Computed values

With PBE, we obtain for a H_i^{×} center in C4TaZr3 (space group R-3m) (relative to the pure elements, supercell of 32 atoms) (remark: doubtful: it includes the strain energy of another functional's geometry) a defect formation enthalpy ΔH_f of 1.03 eV. With PBEsol, we obtain for a V_Ge^{×} center in α-germanium telluride (space group R3m) (tellurium-rich, 32 atoms/cell) a defect formation enthalpy ΔH_f of 0.49 eV.